Computed values

[r²SCAN+rVV10] La4GaTeS2 (P2/m): hyperbolic spectral bandwidth Δ(ħω) = 0.00 eV, average interband ε₂ between 800 and 2500 nm = 22
[r²SCAN+U] Na2MnF4 (Pbam): minimum Mn–F interatomic distance = 2.08 Å, minimum Na–F interatomic distance = 2.28 Å
[r²SCAN+rVV10 shifted to the HSE06 gap] C12H8F2N2O2 (P-1): RI (long-wavelength limit) = 1.84, electronic part of the relative permittivity (ε_el) = 3.38, index of refraction at 589 nm = 1.93, long-wavelength Δn = 0.586, birefringence at 589 nm = 0.705, V_d = 11
[r²SCAN+rVV10] Rb3Ba2PaS6 (C2/m): density of states effective mass for electrons = 19 m₀, N_C (300 K) = 2.1e+21 cm^-3, energy distance from the lowest conduction band to the next = 0.16 eV, valence-band hole effective mass = 2.6 m₀, m*_DOS,h = 7.1 m₀, effective density of states in the valence band at 300 K = 4.8e+20 cm^-3
[DFT-r2SCAN] VNi14Ge (P4/mmm): Ni–Ni nearest-neighbor distance = 2.46 Å, minimum Ni–Ge interatomic distance = 2.48 Å, minimum V–Ni interatomic distance = 2.48 Å
[DFT-r2SCAN] CaAuSi (Imm2): occupation n_5d per Au atom = 9.7, gold 5d band centre (filled states only, Fermi level at zero) = -5.48 eV, occupation n_3p per Si atom = 3.5, silicon 3p band centre (filled states only, Fermi level at zero) = -3.41 eV
[DFT-r2SCAN] Y2Au3Al4Sn (P-4m2) (remark: metallic, and in good metals electrons carry most of the heat): bulk/shear modulus ratio = 2.83, v_l = 4.28 km/s, transverse wave speed c_T = 2.10 km/s, average sound velocity = 2.36 km/s, Debye temperature = 258 K, amorphous limit of the lattice thermal conductivity = 0.64 W/m·K
[DFT-r2SCAN] Fe6CoPt (R-3m): occupation n_3d per Fe atom = 6.7, iron 3d band centre (filled states only, Fermi level at zero) = -2.76 eV, occupation n_3d per Co atom = 7.8, cobalt 3d band centre (filled states only, Fermi level at zero) = -2.76 eV, occupation n_5d per Pt atom = 9.0, platinum 5d band centre (filled states only, Fermi level at zero) = -4.50 eV
[r²SCAN+rVV10] La4ScTe5 (R-3m): La-5d N(E_F) per eV per La atom = 0.92, La-4f N(E_F) per eV per La atom = 0.23, Sc-3d N(E_F) per eV per Sc atom = 1.47, Te-5s N(E_F) per eV per Te atom = 0.006, Te-5p N(E_F) per eV per Te atom = 0.073
[DFT-r2SCAN] HfRuGe (P-62m): bulk modulus B = 203 GPa
[DFT-r2SCAN] Sc3ZrC2Te2 (P3m1): N(E_F) = 0.46 per eV per atom
[DFT-r2SCAN] SrPr2Sc2O7 (I4/mmm): occupation n_5d per Pr atom = 1.2, occupied Pr 5d band centre relative to the VBM = -2.02 eV, occupation n_3d per Sc atom = 1.3, occupied Sc 3d band centre relative to the VBM = -2.41 eV, occupation n_2p per O atom = 5.0, occupied O 2p band centre relative to the VBM = -1.62 eV